Ca₃YTe₄ (Cmmm, No. 65)
functional: RPBE
adsorption energy of H by RPBE: -0.09 eV
adsorption energy of Cl by RPBE: -2.27 eV
adsorption energy of H less that of Cl by RPBE: 2.18 eV